[r2SCAN] NbRhPt (Cmcm): elastic constant (C11) = 355 GPa, elastic constant (C12) = 216 GPa, elastic constant (C13) = 228 GPa, elastic constant (C22) = 308 GPa, elastic constant (C23) = 178 GPa, elastic constant (C33) = 330 GPa